{"compound": "binding of the C₆H₅O⁻ anion to [Ni(H₂O)₆]²⁺ yielding [Ni(C₆H₅O)(H₂O)₅]⁺ + H₂O in water", "system": "ligand, in any protonation state: phenolate", "method": "PBE0-D3(BJ)/SMD//B3LYP-D4 with 12 explicit outer waters", "remark": "the same calculation in ωB97M-V/SMD missed its lab check; the method's mean absolute error on like measurements is 2.2 log units", "log10 of the binding constant at 25 °C": 5.3}
{"compound": "reaction [Ni(H₂O)₆]²⁺ + N₂H₄ ⇌ [Ni(N₂H₄)(H₂O)₅]²⁺ + H₂O in aqueous solution", "system": "ligand, in any protonation state: hydrazine", "method": "LC-ωPBE-D3(BJ)/SMD//B3LYP-D4 with no outer waters", "remark": "the same calculation in ωB97M-V/SMD missed its lab check; the method's mean absolute error on like measurements is 8.8 log units", "log10 of the binding constant at 25 °C": 7.1}
{"compound": "binding of the H₂PO₄⁻ anion to [Mg(H₂O)₆]²⁺ yielding [Mg(H₂PO₄)(H₂O)₅]⁺ + H₂O in water", "system": "ligand, in any protonation state: phosphate", "method": "r2SCAN-D4/SMD//B3LYP-D4 with no outer waters", "remark": "the same calculation in ωB97M-V/SMD missed its lab check; the method's mean absolute error on like measurements is 8.8 log units", "log10 of the binding constant at 25 °C": 4.4}
{"compound": "reaction [Cu(C₃H₄N₂)(H₂O)₂]⁺ + C₃H₄N₂ ⇌ [Cu(C₃H₄N₂)₂]⁺ + 2 H₂O in water", "system": "ligand, in any protonation state: imidazole", "method": "r2SCAN-D4/SMD//B3LYP-D4 with 12 explicit outer waters", "remark": "the same calculation in ωB97M-V/SMD missed its lab check; the method's mean absolute error on like measurements is 1.9 log units; a structure keeps a stray imaginary mode", "log10 of the binding constant at 25 °C": 5.6}